Crystal  Symmetry  System  Theory  Remark  Result
tetragonal Ti4Rh5Ni  P4/mmm  cell parameters taken from Ti4Co5Ni  GGA-PBEsol  -  ⟨dNN⟩ 2.489 angstrom; average distance from the Rh site to its 14 nearest neighbors 2.677 angstrom
Cs2RbTaS8  I-42m  -  DFT-LDA  without LO-TO splitting  maximum zone-center phonon frequency (no LO-TO splitting) 523 cm^-1
cubic La2RuSbO6  Fm-3m  -  r2SCAN meta-GGA  -  heat of formation -2.1 eV atom⁻¹
monoclinic K2Hg3Si2S8  C2  cell parameters taken from K2Hg3Ge2S8  GGA-PBEsol  -  ⟨dNN⟩ 2.333 angstrom; average distance from the Si site to its 4 nearest neighbors 2.143 angstrom